DFT results

Hf2GeO6 [P-3m1] was studied in r2SCAN (remark: doubtful: it includes the strain energy of another functional's geometry), where its E_f equals -2.90 eV atom⁻¹.
Within PBEsol, KLiTa2O6 [R3] (+2% uniaxial strain along [0001]) (remark: doubtful) is found to have a reciprocal of the direction-averaged inverse hole effective mass of 1.794 m₀.
Within PET-OMat-S (machine-learned potential), RbLiTa2O6 [Fm-3m] (at 2.5 GPa) (remark: without LO-TO splitting) is found to have a highest phonon wavenumber at q = 0 (without LO–TO splitting) of 926 cm-1.
Within PBE+D3(BJ), HfTe2 [P-3m1] (-1.5% uniaxial strain along [1-100]) is found to have an a of 3.843 Å, a cell length c of 6.570 Å, a mass per unit volume of 8.494 g/cc, an average nearest-neighbour interatomic distance of 2.859 Å, a d_min(Hf–first shell) of 2.859 Å and a maximum first-shell bond length around hafnium of 2.869 Å. Experimentally, unstrained HfTe2 (CdI2 type, P-3m1) has a = 3.951, c = 6.659 Å.